Computed values

La2W2O9 in P-1 / N12-SX / calculated widest gap in the density of states around E_F: 4.816 eV / calculated energy of the lowest unoccupied state relative to the highest occupied state: 4.816 eV
trigonal SrLaPt₂P₂ in P3̄m1 / MACE-MPA-0 (machine-learned potential) / softest optical mode frequency at q = 0 (negative if unstable): 57.98 cm^-1
MgCuP in P63mc, (10-10) surface, 10.2 Å film / r2SCAN+rVV10 / work function: 4.26 eV
rhombohedral PdAu₂ (112̄0) in R3̄m, thickness t = 4.3 Å / r²SCAN / average nearest-neighbor distance: 2.715 angstrom / slab thickness d between the centres of the outermost atoms: 2.821 angstrom / separation of the closest pair of atoms: 2.590 angstrom
pilsenite (Bi₄Te₃), Ag atom occupying a Bi lattice site (6-fold site), 1 in every 16 substituted / MACE-MPA-0 (machine-learned potential) / substitution energy: 0.41 eV
cubic MgZrPdCu in F4̄3m, neutral vacant Zr site, supercell size: 32 atoms / HSE03 / near-Fermi-level density of states (DOS, window half-width ≈ 0.4 eV): 0.564 states/eV per atom
rhombohedral Pd₂Sn₄Sb in R3̄m, Co atom occupying a Pd lattice site, 1 in every 8 substituted / PET-OMat-S (machine-learned potential) / substitution energy: 0.91 eV
monoclinic ordered KTe₀.₅S₁.₅ in P2₁/c / HSE / calculated widest gap in the density of states around E_F: 3.351 eV / calculated energy of the lowest unoccupied state relative to the highest occupied state: 3.351 eV